DFT results

* orthorhombic V₂N (Pnnm, #58): r²SCAN V/N 10.3 A^3/atom
* K2LiP (R3m): optB88-vdW (remark: doubtful: it relaxed to a cell whose proportions differ from the given one's by over 8%) elastic constant C13 8.19 GPa, elastic constant C33 12.77 GPa, elastic constant C44 11.13 GPa, Poisson's ratio (Voigt–Reuss–Hill average) 0.228, longitudinal acoustic velocity (polycrystalline average) 4.010 km s⁻¹, shear sound speed (polycrystalline) 2.381 km s⁻¹
* rhombohedral Bi₄Ga₄CdTe (R3m, #160), ε_biax = +3% in the (112̄0) plane: rev-vdW-DF2 theoretical band gap Eg 0.00 eV
* tetragonal Al₄AgSi (I4₁/amd, #141): r²SCAN electron-phonon resistivity at 300 K 24.4 μΩ-cm